RPBE predicts that the As-S pair (As_{Ge}–S_{Ge}) in alpha-Ge (experimental lattice constants, q = +1, C_3v point group) has a ⟨d(S–Ge)⟩ (defect S, 3 neighbors, 64-site cell, 1 k-point) of 2.388 angstrom.